{"formula": "interstitial Bi impurity in hydrogenated silicon nitride dielectric (amorphous SiN:H, [H] = 20 at.%)", "case": "charge -1, mean over cells' lowest sites", "xc": "r2SCAN", "remark": "this method missed its lab check; the glass is a bond-switching model; the guest binds to a flaw of the glass in some cells", "distance between Bi and the closest atom [angstrom]": 2.37}